Computed values

We ran rev-vdW-DF2 on the reaction Al(CH3)2Cl* → Al(CH3)2* + Cl* on Al-terminated Al3Ti(110) precovered with 6.4 I per nm² (1.4 nm² cell) (remark: this method missed its lab check on clean surfaces' barriers; the layer has a lower arrangement that the search missed; the saddle has no imaginary mode on a rigid slab; the surface itself rearranges; counts from the reactant's rearranged layer; the top may be too high, as its layer is in a higher form than the reactant's; it binds differently on the clean surface; the clean surface's value is doubtful) and found that its transition-state destabilization relative to the clean surface, both energies referenced to the gas (positive = less stable) is 1.34 eV.
We ran r2SCAN on an O vacancy with added F near the interface of Al2O3 on As-terminated GaAs(001) (1.8 Å into the amorphous Al2O3 from interface 1, the upper As-terminated (001) face of GaAs against Al2O3) (remark: one site in one model; includes a wider rearrangement of the stack; its depth differs with its charge; not checked against measurements) and found that its energy of reaction for passivation, with the atomic chemical potential fixed by F$_{2}$ molecules and E$_{F}$ at the centre of the GaAs band gap (negative if energy is released) is -4.83 eV and its defect passivation reaction energy from HF evolving 1/2 H$_{2}$, exothermic negative, E$_{F}$ at midgap of GaAs is -2.01 eV.
We ran HSE06 on r2SCAN geometries on an O atom (bonded to 3 Ga; 2.50 Å from the defect) at an O vacancy holding one H (charge +1; as H on metal; the missing O was bonded to 2 Ga and 1 Zn; nearest metals Ga at 1.7 Å, Zn at 2.2 Å, Ga at 2.2 Å, Zn at 2.8 Å and Ga at 3.2 Å) in amorphous In-Ga-Zn-O (In:Ga:Zn = 2:3:1) (remark: such values missed their lab check; a learned potential made the glass; includes a lasting rearrangement of the glass) and found that its C_Q(¹⁷O) is 6.42 MHz.
When the reaction Si2Cl6* → SiCl2SiCl3* + Cl* on Si-terminated tetragonal MoSi2(112) precovered with 1.8 C6H6 per nm² (1.65 nm² cell) is calculated with RPBE//rev-vdW-DF2 (remark: the clean surface's cell may differ in width; the clean surface's value is doubtful; it binds differently on the clean surface), the transition-state destabilization relative to the clean surface, both energies referenced to the gas (positive = less stable) is 0.06 eV.
We ran ωB97M-V/SMD//B3LYP-D4 with no outer waters on aqueous [Ge(C6H4O2)2(OH)2]²⁻ (octahedral, singlet, ligand bound by 4 phenolic O; ligand, in any protonation state: catecholate) and found that its HOMO energy is -7.393 eV, its lowest unoccupied MO energy (orbital may be spatially diffuse) is 0.960 eV, its solvation energy ΔE$_{solv}$ in implicit solvent is -747.8 kJ mol⁻¹ and its dipole moment about the center of mass is 8.26 D.
We ran RPBE on a single Sb adatom on clean NiAl(110) (remark: not checked against measurements) and found that its energy change on adsorbing an isolated atom on the surface (negative if bound) is -2.983 eV.
When SF$_{6}$ adsorbed on fluorinated bixbyite Y$_{2}$O$_{3}$(111) with 3.1 bridging F per nm² (coverage 0.52 per nm², intact) is calculated with ωB97M-V//r2SCAN+rVV10 (remark: not checked against measurements), the adsorption energy (negative if bound) is -0.48 eV.
We ran r2SCAN on a Sr$_{\mathrm{Zr}}$ center in monoclinic ZrO$_{2}$ (net spin 0 μB at charge 0 and 1 μB at charge -1, in a metastable form at charge 0) (remark: one charge is never the lowest (negative U); this method missed its lab check) and found that its trap level E$_{t}$ − E$_{v}$ (0/-) is 0.32 eV and its trap depth E$_{c}$ − E$_{t}$ (0/-) is 3.83 eV.